Q: What does DFT (LDA) give for Ga substituting for Si in Si4C3Ge (P-43m) (1 in 32)?
A: The electronic DOS in a window of about ±0.4 eV centered on the Fermi energy is 0.138 states/eV per atom.

Q: What does HSE06@PBE give for the (110) surface of zinc-blende SiGe (F-43m) (4.0 Å film, hydrogen-capped)?
A: The calculated minimum vertical band gap is 2.841 eV.

When bulk BN (hexagonal (α-BN), P63/mmc) is measured, the band gap is 6.0 eV (approximate).
Task: estimate the HSE06@PBE result for a (11-20) slab of w-boron nitride (P63mc) (7.7 Å film).
Answer: calculated band-gap energy 5.5 eV

Q: What does DFT-PBEsol give for BaMg2Sb2 (P4/nmm)?
A: The formation energy is -0.6 eV/atom.